Calculated properties

Within HISS, substitutional Cu on an Ga site near the amorphous SiO₂/amorphous InGaZnO₄ interface (z = 2.8 Å into amorphous InGaZnO₄, with z = 0 at interface 1) (remark: one site in one model; includes a wider rearrangement of the stack; involves a charge at which the stack's own anions bond to each other) is found to have an ε(+1/-1) − E_VBM, a-InGaZnO₄ of 1.47 eV.